Calculated properties

formula & symmetry & system & method & substitutional energy [eV] \\
\hline
Zr2InC MAX phase & P63/mmc & Cl substituting for C, 1 in 8 & SevenNet-l3i5 (machine-learned potential) & 0.20 \\
InAl$_{3}$N$_{4}$ & P$\bar{4}$3m & cadmium dopant on an indium site ($\mathrm{Cd_{In}}$), on 1 of 4 sublattice sites & SevenNet-l3i5 (machine-learned potential) & 1.86 \\